* Pca2₁ ZrO2 with 6.25% In on cation sites, compensated by vacancies on 1.56% of O sites, ε = +2% (biaxial), (111) film, Zr30In2O63 SQS supercell, uniform P reversal, spacer and polar layers trading places: DFT-PBEsol (remark: not checked against measurements) ferroelectric switching barrier 25.1 meV per formula unit, energy of the switched state referenced to the as-built state, dopants staying on the same sites 6.4 meV per formula unit, spontaneous polarization Ps (half the switched charge along c) 44.8 μC/cm²
* ZrO2 in the polar orthorhombic Pca2_1 phase, 0% biaxially strained (101) film, homogeneous polarization reversal by polar/spacer layer interchange: HSE06 on r2SCAN+rVV10 geometries (remark: not checked against measurements; may be too low, as this method's own top may lie elsewhere; another path to the same state is lower) ferroelectric switching barrier 44.5 meV per formula unit
* La-doped ferroelectric orthorhombic HfO2 (Pca2_1) with 12.5% of the cations substituted, the dopants clustered on neighboring sites and charge-compensating vacancies on 3.12% of the O sites, σ = 0, Hf28La4O62 cell, uniform +P → tetragonal → −P switching: DFT-r2SCAN (remark: not checked against measurements; the polar phase is strongly distorted) ferroelectric switching barrier 18.3 meV per formula unit, energy of the switched state referenced to the as-built state, dopants staying on the same sites 0.2 meV per formula unit, spontaneous polarization Ps (half the switched charge along c) 37.7 μC/cm²
* Pca2₁ Hf0.25Zr0.75O2 with 6.25% La on cation sites, compensated by vacancies on 1.56% of O sites, zero pressure, single Zr23Hf7La2O63 SQS realization, uniform (no nucleation or domain walls) switching via Pbcm with through-plane O displacement past the cations: HSE06 on r2SCAN+rVV10 geometries (remark: not checked against measurements) ferroelectric switching barrier 157.1 meV per formula unit
* polar orthorhombic (Pca21) HfO2 with Sn on 6.25% of the cation sites, (111) epitaxial film, biaxial strain of +2%, alloy modelled by one Hf30Sn2O64 SQS, spatially uniform switching by oxygen transit through the metal planes, via Pbcm: DFT (LDA) (remark: not checked against measurements) ferroelectric switching barrier 185.5 meV per formula unit, energy of the switched state referenced to the as-built state, dopants staying on the same sites 4.0 meV per formula unit, spontaneous polarization Ps (half the switched charge along c) 72.1 μC/cm²
* wurtzite polymorph of ZnO with S substituting for 4.17 of every 100 anions, zero stress, Zn48O46S2 supercell, homogeneous polarization switching via the layered hexagonal phase: DFT (LDA) (remark: not checked against measurements) ferroelectric switching barrier 145.0 meV per formula unit, energy of the switched state referenced to the as-built state, dopants staying on the same sites 0.0 meV per formula unit, spontaneous polarization Ps (half the switched charge along c) 87.0 μC/cm²
* polar orthorhombic (Pca21) Hf0.5Zr0.5O2 with Sr on 3.12% of the cation sites and compensating vacancies on 1.56% of the O sites, (111) film at +1% biaxial strain, one quasi-random Zr16Hf15SrO63 cell, uniform polarization reversal with the polar and spacer layers swapping roles: r2SCAN+rVV10 (remark: not checked against measurements) ferroelectric switching barrier 53.6 meV per formula unit, energy of the switched state referenced to the as-built state, dopants staying on the same sites 16.0 meV per formula unit, spontaneous polarization Ps (half the switched charge along c) 47.4 μC/cm², Ps (⊥ film plane) 27.2 μC/cm²
* wurtzite-type AlN with magnesium substituted on 8.33% and zirconium on 8.33% of the cation sites, 0% biaxially strained (0001) film, disorder represented by a single Al40Mg4Zr4N48 SQS, concerted polarization flip through the flat-layered hexagonal structure: HSE06 on r2SCAN+rVV10 geometries (remark: not checked against measurements) ferroelectric switching barrier 318.2 meV per formula unit